crystal	case	theory	remark	Si vacancy migration energy along [001] [eV]	Si vacancy migration energy along [1-20] [eV]	silicon self-interstitial migration barrier, [001] direction [eV]	silicon self-interstitial migration barrier, [1-20] direction [eV]
Si self-diffusion along the Σ5 (210)[001] symmetric tilt grain boundary in diamond-cubic Si	in the 0 charge state	HSE06	not checked against measurements; a lower path may exist	1.96	2.20	0.78	0.79